Computed values

Q: What does rigid-ion Morse (force field) give for Ruddlesden-Popper Ba$_{2}$ZrO$_{4}$ (-4.5% (001) biaxial strain, out-of-plane dimension fixed)?
A: The lowest optical phonon frequency at Γ (imaginary shown as negative) is 88.94 1/cm.

Q: What does r2SCAN meta-GGA give for Ca$_{2}$AgO$_{6}$I [R3, No. 146] ([1-100] axis strained uniaxially by +4.5%) (remark: doubtful: this method may have relaxed the cell to another structure than the given one)?
A: The lowest optical phonon frequency at Γ (imaginary shown as negative) is 41.82 1/cm and the ⟨ε$_{∞}$⟩ is 3.794.

Task: estimate the DFT (PBEsol) result for Cu$_{8}$Ga [I4/mmm, No. 139].
Answer: lowest optical phonon frequency at Γ (imaginary shown as negative) 141.1 1/cm

Q: What does HSE06 hybrid DFT give for CrIr$_{5}$ [Cmmm, No. 65]?
A: The lowest optical phonon frequency at Γ (imaginary shown as negative) is 119.4 1/cm.